First-principles data

1. amorphous SiO2 with 4.1 Si-CH3 per nm², F atom (in C4F5; bonded to C; F-C 1.30 Å) of reacted hexafluorobutadiene (split into C5H3F5 (with CH3 from the slab, with no bond to the surface) and F (on Si)), coverage 0.69 per nm²: r²SCAN ΔSCF on r²SCAN+rVV10 geometries (remark: not checked against measurements; one small patch, and a learned potential made the glass; other products may be lower) F 1s binding energy shift vs. C-bonded F in gaseous C4F6 (F–C bond length 1.35 Å) -0.11 eV, initial-state part of the F 1s shift (relative to F bonded to C in gaseous C4F6, 1.35 Å from its heavy neighbour) 0.78 eV, final-state (screening) part of the F 1s shift (relative to F bonded to C in gaseous C4F6, 1.35 Å from its heavy neighbour) -0.89 eV
2. bare monoclinic HfO2(001), F atom (in F5W; bonded to W; one of 2 alike) of reacted WF6 (split into F5OW (with O from the slab, on Hf) and F (on Hf)), coverage 0.95 per nm²: PBEsol ΔSCF on r²SCAN+rVV10 geometries (remark: not checked against measurements; the surface is metastable, as it has a lower form; other products may be lower; less sure, as electrons probably drifted into a level that the hole pulls down) F 1s BE shift (reference: F attached to W in WF6 vapor) -1.07 eV